Calculated properties

We ran HSE06 on r²SCAN geometries on 4H-SiC (P63mc) with Mn on 6.25% of the Si sites (3.0×10²¹ cm⁻³) (periodic array of neutral dopants, site beside 4 C (quasi-cubic), at the undoped r2SCAN lattice, site symmetry 3m, no spin-orbit coupling) (remark: not checked against measurements; another form is close in energy, and other methods may prefer it) and found that its mean energy of the second-lowest minority-spin Mn d level in the conduction band (above the valence band edge) is 5.81 eV, its bottom of the second-lowest minority-spin Mn d level in the conduction band (above the valence band edge) is 5.67 eV, its top of the second-lowest minority-spin Mn d level in the conduction band (above the valence band edge) is 6.05 eV, its filling of the second-lowest minority-spin Mn d level in the conduction band is 0.0 % and its share on Mn of the second-lowest minority-spin Mn d level in the conduction band is 33 %.

We ran HSE06 on r²SCAN geometries on SiGe (space group F-43m) doped with Mn to 1.5×10²¹ cm⁻³ (6.25% substitution of Si) (periodically doped ordered alloy, neutral impurities, r2SCAN cell parameters from before doping, excluding SOC) (remark: not checked against measurements; its carriers are neither clearly free nor bound; the valence band edge is ill-defined) and found that its mean energy of the second-lowest minority-spin Mn d level in the conduction band (above the valence band edge) is 2.63 eV, its bottom of the second-lowest minority-spin Mn d level in the conduction band (above the valence band edge) is 2.63 eV, its top of the second-lowest minority-spin Mn d level in the conduction band (above the valence band edge) is 2.63 eV, its filling of the second-lowest minority-spin Mn d level in the conduction band is 0.0 % and its share on Mn of the second-lowest minority-spin Mn d level in the conduction band is 37 %.